La4AsN3 (Pm-3m); MACE-MPA-0 (machine-learned potential); elastic Debye temperature θ_D: 349.0 K
CuAu-ordered Ga2SbAs (P-4m2); PET-OMat-S (machine-learned potential); elastic Debye temperature θ_D: 278.7 K
ZnCdTe2 (P-4m2); r2SCAN meta-GGA; elastic Debye temperature θ_D: 190.1 K
ZrGeSi4N8 (Pm); GFN1-xTB (tight binding); elastic Debye temperature θ_D: 519.8 K